CrYS3 [Pnma] by DFT-r2SCAN -> magnetization M 0.00 μB/atom
Hg3BO3 [R-3c] by DFT-r2SCAN -> density 8.11 g cm⁻³, energy above the convex hull of competing phases 52 meV/atom, cohesion energy 3.36 eV atom⁻¹
Sb2O3 [P42/nmc] by r2SCAN+rVV10 -> minimum optical phonon frequency at q = 0 -68 cm^-1, highest zone-centre vibrational frequency including the LO shift 750 cm^-1
BaNaSb [P63/mmc] by r2SCAN+rVV10 -> formation enthalpy -1.03 eV atom⁻¹